c-BN, hydrogen–magnesium complex (H_i–Mg_B), charge -1, spin 1/2, about C3v symmetry, nucleus: B with 4 N at 1.51 to 1.61 Å and 1 H at 1.61 Å, 1.61 Å from the atom with the most spin, mean of 3 alike; HSE06 (remark: this charge is never the stable one; in a test radical the isotropic part was over 25% off the all-electron value); boron-11 hyperfine tensor eigenvalue closest to zero: 0.28 MHz; ¹¹B principal hyperfine component A_2 (intermediate in magnitude): 0.54 MHz; largest-magnitude principal value of A(¹¹B): 7.00 MHz; core-polarization contribution to the ¹¹B isotropic hyperfine coupling constant: 1.77 MHz